* cesium manganese thallium fluoride (CsMnTlF<sub>6</sub>) (Imma): r2SCAN net spin moment 0.0 μ_B/atom